Computed values

ZnCu2SI2 (space group Cmc21, orthorhombic) was studied in r2SCAN+rVV10, where its formation energy per atom equals -0.41 eV/atom.
Within r²SCAN, MoTa4As4 (space group I4/m, tetragonal) is found to have a formation energy per atom of -0.58 eV/atom.
Ag6MgSc2 (space group C2/m, monoclinic) was studied in r²SCAN, where its formation energy per atom equals -0.20 eV/atom.
Within r²SCAN, Co4Hf5 (space group C2/m, monoclinic) is found to have a formation energy per atom of -0.19 eV/atom.
InAgRbBr6 (space group C2, monoclinic) was studied in r2SCAN+rVV10, where its formation energy per atom equals -0.96 eV/atom.
PtPdRhZr (space group Pmmm, orthorhombic) was studied in r²SCAN, where its formation energy per atom equals -0.91 eV/atom.
NpHgTl2Br8 (space group P2/m, monoclinic) was studied in r2SCAN+rVV10, where its formation energy per atom equals -1.10 eV/atom.
Zn6AgMg2 (space group C2/m, monoclinic) was studied in r²SCAN, where its formation energy per atom equals -0.07 eV/atom.
Zn2CuPdBa4 (space group P-6m2, hexagonal) was studied in r2SCAN+rVV10, where its formation energy per atom equals -0.26 eV/atom.
Within r2SCAN+U, Cr2ScCaO8 (space group I-4m2, tetragonal) is found to have a formation energy per atom of -2.50 eV/atom.
Within r²SCAN, MnRu5 (space group P-62m) is found to have a formation energy per atom of 0.01 eV/atom.
mohrite ((NH4)2Fe(SO4)2·6H2O) was studied in r2SCAN+U+rVV10, where its formation energy per atom equals -1.12 eV/atom. As measured, it has a formation enthalpy of -3922 kJ/mol for Fe(NH4)2(SO4)2(H2O)6 (monoclinic).